Formula & Space group & Case & Functional & Remark & Highest optical phonon frequency at Γ [1/cm] \\
\hline
TlCu$_2$InCl$_6$ & R$\bar{3}$ & at a pressure of 4 GPa & PET-OMat-S (machine-learned potential) & without LO-TO splitting & 298 \\